First-principles data

reaction Co(acac)3* → Co(CH3C(O)CHC(CH2)O)(acac)2* + H* on Si-terminated CoSi2(111) precovered with 2.0 acac per nm², 1.49 nm² cell, acac: acetylacetonate | rev-vdW-DF2 (remark: this method missed its lab check on clean surfaces' barriers) | ETS − EIS, with the adsorbed reactant as initial state: 1.30 eV | transition-state energy referenced to the vapour-phase reactant: 0.38 eV
CNH* dissociation into NH* and C* on the Al-terminated NiAl(100) surface | optB88-vdW//rev-vdW-DF2 (remark: the same calculation in rev-vdW-DF2 missed its lab check) | ETS − EIS, with the adsorbed reactant as initial state: 0.98 eV
surface reaction CH3OH* → CH2OH* + H* over Ir(211) in the presence of 1.6 adsorbed acac groups per nm², 1.82 nm² cell, acac: acetylacetonate | optB88-vdW//rev-vdW-DF2 (remark: the same calculation in rev-vdW-DF2 missed its lab check on clean surfaces' barriers; the layer has a lower arrangement that the search missed; the layer rearranges into a higher form than its reference, and a lower one may exist; the search may have missed a lower arrangement of the layer) | ETS − EIS, with the adsorbed reactant as initial state: 0.71 eV | reverse activation barrier from the separately adsorbed products: 1.17 eV
bond scission in Ta(CH3O)5(NH3)* to give Ta(CH3O)5* and NH3* on the N-terminated ε-TaN(10-11) slab | r²SCAN+rVV10//rev-vdW-DF2 (remark: the same calculation in rev-vdW-DF2 missed its lab check) | ETS − EIS, with the adsorbed reactant as initial state: 0.21 eV
dissociation of adsorbed (CH3)2NNH2 to adsorbed N(CH3)2 and NH2 on the Mo(110) surface with C6H6 preadsorbed at a coverage of 1.7 nm⁻², surface cell area 1.75 nm² | RPBE//rev-vdW-DF2 | ETS − EIS, with the adsorbed reactant as initial state: 0.23 eV
cleavage of AlF2* into AlF* + F* on a D0₂₃ ZrAl3(110) slab terminated by Al | RPBE//rev-vdW-DF2 | ETS − EIS, with the adsorbed reactant as initial state: 0.52 eV
reaction Hf(NH2)Cp2Cl* → HfCp2(NH)Cl* + H* on Hf/N-terminated HfN(100) | r²SCAN+rVV10//rev-vdW-DF2 (remark: the same calculation in rev-vdW-DF2 missed its lab check) | ETS − EIS, with the adsorbed reactant as initial state: 1.56 eV
the reaction RhCl(CO)2* → Rh(CO)2* + Cl* on Rh(111) precovered with 11.9 Al per nm², 1.01 nm² cell | RPBE//rev-vdW-DF2 (remark: a bond is so stretched that an adsorbate may be little more than its pieces; an adsorbed state may be short-lived; it may split as it lands; the search may have missed a lower arrangement of the layer) | ETS − EIS, with the adsorbed reactant as initial state: 0.00 eV
reaction Al(N(CH3)2)2(acac)* → Al(N(CH3)2)2* + acac* on Al/Cu-terminated θ-CuAl2(101), acac: acetylacetonate | RPBE//rev-vdW-DF2 (remark: the surface itself rearranges) | ETS − EIS, with the adsorbed reactant as initial state: 0.81 eV | transition-state energy referenced to the vapour-phase reactant: 0.58 eV
the reaction Al(C2H5)2* → Al(C2H5)* + C2H5* on Al/Cu-terminated η2-CuAl(001) (axes b < c < a) | rev-vdW-DF2 (remark: this method missed its lab check) | ETS − EIS, with the adsorbed reactant as initial state: 0.32 eV
dissociation of cyclo[CH2CH2CH2CHCHCH]* into chd* and H* on the Pt(111) surface, chd: 1,3-cyclohexadiene | rev-vdW-DF2 (remark: this method missed its lab check) | ETS − EIS, with the adsorbed reactant as initial state: 0.82 eV
SiClN(CH3)2* → SiN(CH3)2* + Cl* on the Ni/Si-terminated NiSi(010) surface (lattice parameters b < a < c) | rev-vdW-DF2 (remark: this method missed its lab check) | ETS − EIS, with the adsorbed reactant as initial state: 0.71 eV